r²SCAN run on 2H-tungsten diselenide, H in an interstitial position next to a Mo substitutional on W, 2H polytype, at the measured lattice, charge +1, atom: Se with 2 W at 2.52 Å and 1 Mo at 2.53 Å, 2.5 Å from the defect finished: Bader charge of Se (ground state) = -0.51 e, change in the Bader charge of Se (from the perfect crystal) = 0.03 e